Calculated properties

With PBEsol+D3(BJ), we obtain for SnGeSe₄ (C2) (remark: doubtful: it includes the strain energy of another functional's geometry) an excess enthalpy over a mechanical mixture of I-42d GeSe₂ and I-42d SnSe₂ of -0.800 meV atom⁻¹.